Ta5VCr2 (space group #139) / AM05 / calculated band gap: 0.00 eV
V2Ta2Mo3 (space group #12) / DFT-HSE06 / density of states within about 0.2 eV of the Fermi level: 0.511 states/eV per atom